Simulation summary

gas-phase abstraction Rh(MeCp)(chd) + NH2 → Rh(cyclo[CH2CHCHCHCHCH])(MeCp) + NH3, chd: 1,3-cyclohexadiene
functional: PBE0-D3(BJ)//ωB97X-D3(BJ)
remark: the same calculation in ωB97M-V missed its lab check on transition metals' reaction enthalpies
H(products) − H(reactants) at 298 K: -99.3 kJ mol⁻¹

monoclinic O2Zr (P2_1/c, #14), (Vac_O–Ga_Zr) defect complex, charge -2, spin 1/2, on the O site with 3 Zr at a mean 2.09 Å, about C1 symmetry, nucleus: Zr with 7 O at 2.09 to 2.27 Å, 3.36 Å from the atom with the most spin
functional: PBEsol on HSE06 geometries
∫(ρ↑ − ρ↓) dV over the atom's Voronoi cell: 0.092 electrons

HfZrO4 (Pc), Sr on Hf's site next to a vacancy of O, an ordered alloy, in its lowest form at each charge
functional: hybrid DFT (HSE06)
remark: not checked against measurements
P_min (q = -2, E_F at VBM), lowest principal value of the elastic dipole tensor P_ij (P > 0 for expansion): 9.4 eV
second-largest principal value of the elastic dipole tensor P_ij at q = -2 with the Fermi level at the valence band edge (positive sign for expansion): 16.0 eV
elastic dipole tensor, max. principal value (q = -2, E_F at VBM, > 0 for expansion): 20.4 eV

rutile O2Ti (P4_2/mnm, #136), Fe_Ti defect, total magnetic moment 3 μB for q = +1 and 4 μB for q = 0
functional: DD-r2SCAN + one-dimensional multiphonon theory with HSE06 coupling
remark: one charge is never the lowest (negative U); the spin is unsure; depends on the cell's size; the host also self-traps holes; from an extrapolated curve; other routes probably dominate; such values missed their lab check badly, and real capture can be far faster
direct MPE hole capture cross section at 300 K (initial charge 0): 7.4e-18 cm²

amorphous phase of In-Ga-Zn-O with 1:2:1 cation stoichiometry, Ga atom (bonded to 5 O; 3.65 Å from the defect) at an O vacancy holding one H (charge -1; as H on metal; the missing O was bonded to 1 In and 2 Ga; nearest metals Ga at 1.9 Å, In at 2.0 Å, Ga at 2.5 Å, Zn at 2.7 Å and In at 3.1 Å)
functional: DFT (r2SCAN)
remark: not checked against measurements; a learned potential made the glass; metals trap two of the electrons, and in HSE06 such forms are almost never as stable as charge +1; includes a lasting rearrangement of the glass; without the cell's charged background, about 0.2 eV higher per unit of positive charge; with the core hole its sign may differ
initial-state gallium 1s core-electron binding energy minus its mean value in the film without defects: -0.41 eV
defect-induced initial-state shift in the Ga 1s binding energy of the same atom: -0.09 eV

Cl on O's site in amorphous In-Zn oxide (In:Zn = 1:2), mean over sites
functional: DD-PBE0
remark: a learned potential made the glass; not checked against measurements; a lower hop is often missed; one hop doesn't show how mobile it is
lowest Cl hopping barrier, q = +1: 1.94 eV

aqueous conversion of [Mn(C6H4O2)2(H2O)]²⁻ (distorted trigonal bipyramidal, sextet, ligand bound by 4 phenolic O) to [Mn(C6H4O2)2(H2O)2]²⁻ (square pyramidal, sextet, ligand bound by 3 phenolic O), balanced by liquid water; ligand, in any protonation state: catecholate
functional: ωB97M-V/SMD//B3LYP-D4 with no outer waters
remark: not checked against measurements
standard Gibbs energy difference (products − reactants) at 25 °C: 17.5 kJ mol⁻¹

corundum (Al2O3), Mo_i defect, charge +1, spin 1/2, about Ci symmetry, nucleus: Al with 6 O at 1.80 to 2.17 Å and 1 Mo at 2.26 Å, 2.26 Å from the atom with the most spin, mean of 2 alike
functional: DD-PBE0 on HSE06 geometries
²⁷Al quadrupolar coupling constant: -10.4 MHz
∫(ρ↑ − ρ↓) dV over the atom's Voronoi cell: 0.003 electrons

P6_3mc GaN with a substitutional Sn_N concentration of 6.1×10²⁰ cm⁻³ (1.39% of N sites), non-SOC calculation, ordered array of neutral impurities, host at its undoped r2SCAN lattice constants
functional: TASK on r2SCAN geometries
remark: not checked against measurements
calculated mean energy of the lowest minority-spin Sn p level in the gap (above the valence band edge): 1.40 eV
calculated bottom of the lowest minority-spin Sn p level in the gap (above the valence band edge): 1.37 eV
calculated top of the lowest minority-spin Sn p level in the gap (above the valence band edge): 1.42 eV
filling of the lowest minority-spin Sn p level in the gap: 100 %
share on Sn of the lowest minority-spin Sn p level in the gap: 34 %

4H-CSi (P6_3mc, #186), Pt_Si defect, 4H polytype, charge -2, spin 1, on the hexagonal site of Si, about C3v symmetry, nucleus: C with 4 Si at 1.87 to 1.90 Å, 4.78 Å from the atom with the most spin, mean of 6 alike
functional: hybrid DFT (HSE06)
remark: the ground state is unsure
¹³C hyperfine tensor eigenvalue with the smallest absolute value: 8.08 MHz
principal ¹³C hyperfine coupling constant of intermediate magnitude: 8.14 MHz
principal ¹³C hyperfine coupling constant of largest magnitude: 12.3 MHz
core-polarization contribution to the ¹³C isotropic hyperfine coupling constant: -1.29 MHz

gaseous InC9H23N2O in the saturated vapor over solid In2(C7H17N2O)2(Me)4 (C7H17N2O has SMILES CN(C)CC([O-])CN(C)C), molecular crystal, P-1, 1 formula unit per primitive cell, disordered crystal approximated by an ordered cell
functional: rev-vdW-DF2
remark: this method missed its lab check on differences between like compounds; melting and decomposition are ignored; this method overstates metal-organics' vapor pressures, on average over tenfold; a very soft mode may overstate the entropy and pressure; this functional's sublimation energies depend on the pseudopotentials
mole fraction x at the 1 Torr vapor-pressure temperature: 0.22

O3W (P2_1/c, #14), Pt_W defect
functional: DFT (r2SCAN)
remark: the spin is unsure
number of unpaired electrons in the +4 charge state: 4
number of unpaired electrons in the +1 charge state: 3
number of unpaired electrons in the 0 charge state: 2
number of unpaired electrons in the -1 charge state: 1
number of unpaired electrons in the -2 charge state: 0.0

the reaction H2* → 2 H* on Ir(211) precovered with 2.2 hfac per nm², 1.82 nm² cell, hfac: hexafluoroacetylacetonate
functional: optB88-vdW//rev-vdW-DF2
remark: the same calculation in rev-vdW-DF2 missed its lab check on clean surfaces' barriers; it may split as it lands; the saddle is mainly another motion than the bond's breaking
E_a from the adsorbed reactant: 0.07 eV

amorphous phase of In-Ga-Zn-O with 2:3:1 cation stoichiometry, O atom (bonded to 1 In, 1 Ga and 1 Zn; to 1 In, 1 Ga and 2 Zn without the defect; 2.23 Å from the defect) at an O vacancy (charge +2; the missing O was bonded to 2 Ga and 1 Zn; nearest metals Ga at 1.7 Å, Ga at 2.3 Å, Zn at 2.5 Å, Ga at 3.4 Å and Zn at 3.7 Å)
functional: LAK on r2SCAN geometries
remark: such values missed their lab check; a learned potential made the glass; includes a lasting rearrangement of the glass
¹⁷O quadrupolar coupling constant C_Q: 4.81 MHz

thermal ALD of Cu on Cu(111) from Cu(dmap)2, then chd, doses: 10 Pa for 2 s then 100 Pa for 10 s, with 5 s purges, chd: 1,3-cyclohexadiene, dmap: 1-dimethylamino-2-propoxide
functional: a mean-field microkinetic model on optB88-vdW//rev-vdW-DF2 (worse than guessing on published processes)
remark: this model missed its lab check; deposition by the precursor itself is probably false at low temperatures; the precursor already loosens a ligand as it lands; the model has no sink for the precursor's carbon, so any that stays limits growth; unlimited, CVD-like growth from an endless supply of gas
net per-cycle Cu growth at 100 °C: 88 atoms/nm²
net per-cycle Cu growth at 200 °C: 8300 atoms/nm²
net per-cycle Cu growth at 300 °C: 120000 atoms/nm²
net per-cycle Cu growth at 400 °C: 120000 atoms/nm²

alpha-quartz GeO2 (P3_121, #152), (Vac_O–Hf_Ge) defect complex, charge +1, spin 1/2, about C1 symmetry, nucleus: O with 2 Ge at 1.74 to 1.77 Å, 1.77 Å from the atom with the most spin
functional: r2SCAN on HSE06 geometries
remark: this charge is never the stable one; in a test radical the isotropic part was over 25% off the all-electron value
isotropic hyperfine parameter a for ¹⁷O: -85.5 MHz
axial component of the ¹⁷O hyperfine tensor, (A∥ − A_iso)/2: -12.6 MHz

Al (Fm-3m, #225), substitutional-interstitial Cu-B pair (Cu on the Al site), 108-site cell, d_pair = 4.41 Å, 1 host neighbor in common, CN(B–Al) = 6
functional: PBEsol on rescaled r2SCAN geometries
remark: not checked against measurements; may not be converged with the k-mesh
E_bind (> 0 attractive, < 0 repulsive): 0.020 eV

(101) surface of α-cristobalite SiO2 with 4.9 Q³ silanols/nm², band of the Si-O stretch of OH bonded to Si (mixed with the motion of the slab's own bonds; bend of CH bonded to two C and Ir; one mode per cell) at the reacting site after the step O-H* + Ir(MeCp)(chd) → O-Ir(chd)* + MeCpH (chd = 1,3-cyclohexadiene), 1.6 nm² supercell
functional: rev-vdW-DF2
remark: such values missed their lab check in r2SCAN+rVV10; the product may have lower forms
band position (harmonic approximation): 947 cm⁻¹

Co (Fm-3m, #225), loosely packed step along the [11-2] direction on the (111) facet, no reconstruction, monolayer-high, from the (243) vicinal surface with 7.3 Å wide terraces
functional: r2SCAN+rVV10 on rescaled PBEsol geometries
remark: such dipoles came out smaller than the few measured ones
step dipole per period along the edge (positive values lower the work function): 0.394 D

amorphous In-Zn-O with In:Zn = 1:3, O atom (bonded to 4 Zn; 2.47 Å from the defect) at an O vacancy holding one H (charge -1; as H on metal; the missing O was bonded to 2 In and 1 Zn; nearest metals Zn at 1.9 Å, In at 2.1 Å, In at 2.2 Å, Zn at 2.6 Å and Zn at 2.9 Å)
functional: HSE06 on r2SCAN geometries
remark: such values missed their lab check; a learned potential made the glass; it may ionize in a larger cell; metals trap two of the electrons, and in HSE06 such forms are almost never as stable as charge +1; the sign means little, as η is near 1
¹⁷O quadrupolar coupling constant C_Q: 2.57 MHz

bare Pt(111), surface Pt atom (bonded to 9 Pt, and to Cl and Ta of the adsorbate; 0.2 Å above the adsorbate-free surface's top heavy atom) beside the adsorbed product of the step TaCl5 → TaCl4* + Cl*, coverage 0.94 per nm²
functional: r2SCAN+rVV10
remark: the program warned about the relaxation's electronic state; the product may have lower forms
smallest bond length d(Pt–Pt): 2.77 Å
upper end of the Pt–Pt bond-length range: 2.91 Å
substrate–adsorbate bond distance d(Pt–Cl): 2.50 Å
substrate–adsorbate bond distance d(Pt–Ta): 2.91 Å

fluorinated monoclinic HfO2(001), with 7.6 bridging F per nm², O atom (bonded to C, and to Hf of the surface; one of 2 alike) of intact adsorbed Mo(CO)6, coverage 0.95 per nm²
functional: PBEsol ΔSCF on r2SCAN+rVV10 geometries
remark: not checked against measurements; one of several forms of this termination; the surface is metastable, as it has a lower form
ΔE_B(O 1s) vs. O bonded to C in gas-phase molybdenum hexacarbonyl: 0.04 eV

gaseous Mo(PH2)F5
functional: ωB97X-D3(BJ)
electric dipole moment: 2.41 D

gaseous Nb(CF3)Cl4, name: tetrachloro(trifluoromethyl)niobium
functional: ωB97X-D3(BJ)
∠(Cl–Nb–Cl)_max: 162 degrees

Si2Ti (Cmcm, #63), Re impurity, rich limits from the elemental reference phases or the onset of spontaneous vacancy formation, neglecting secondary compound phases
functional: optB86b-vdW on r2SCAN geometries
remark: not checked against measurements
equilibrium interstitial diffusion activation energy Q in the Ti-rich limit, measured from its lowest-energy site: 5.27 eV
equilibrium interstitial diffusion activation energy Q in the Si-rich limit, measured from its lowest-energy site: 5.08 eV

wurtzite AlN, (Si_Al–Hf_Al) defect complex, charge -1, spin 1/2, about Cs symmetry, nucleus: Hf with 5 N at 2.00 to 2.93 Å and 1 Si at 2.58 Å, part of the defect and with the most spin
functional: r2SCAN on HSE06 geometries
∫(ρ↑ − ρ↓) dV over the atom's Voronoi cell: 0.363 electrons

zinc-blende AsGa (F-43m, #216), Cd_Ga defect, most stable geometry for each charge state
functional: DFT (r2SCAN)
relaxation volume of the defect with charge -1, electron chemical potential at the VBM: 9.4 Å^3
trace of the relaxation volume tensor for q = -1, E_F at the CBM: -8.3 Å^3
slope of defect formation energy vs. (001) biaxial tensile strain, charge state -1, Fermi level at VBM: -49 meV/%
first derivative of the defect formation energy with respect to tensile strain, [110] uniaxial stress, q = -1, Fermi level pinned at the top of the valence band: -24 meV/%

1T-HfS2 (P-3m1, #164), Na_Hf defect
functional: r2SCAN+rVV10
number of unpaired electrons in the +1 charge state: 0.0
number of unpaired electrons in the -2 charge state: 1
number of unpaired electrons in the -3 charge state: 0.0

gas-phase formation of In(CH3)2(OOH) and CH4 from In(CH3)3 and H2O2 by protonolysis
functional: ωB97X-D3(BJ)
activation entropy ΔS‡ at 298 K and 1 bar for the singlet pathway from isolated reactants: -159.4 J/(mol K)
ZPE contribution to ΔH‡ relative to the separated reactants on the singlet surface: -4.4 kJ mol⁻¹

SiH(NMe2)3 adsorbed on a free monolayer of WSe2, coverage 0.66 per nm², intact
functional: r2SCAN+rVV10
closest-contact distance between adsorbate H and surface Se atoms not bonded to each other: 2.91 Å

the gas-phase protolysis VCl4 + CH3OH → V(CH3O)Cl3 + HCl
functional: PBE0-D3(BJ)//ωB97X-D3(BJ)
remark: the same calculation in ωB97M-V missed its lab check on activation energies
activation enthalpy at 298 K relative to the separated reactants on the doublet surface: 10.0 kJ mol⁻¹

Mo-site Nb next to a S-site C in an unsupported 2H-MoS2 monolayer
functional: hybrid DFT (HSE06)
remark: a charge is only barely stable
most stable charge state for E_F at midgap: -1 e
most positive stable charge state: 1 e
lower limit of the stable charge-state range: -1 e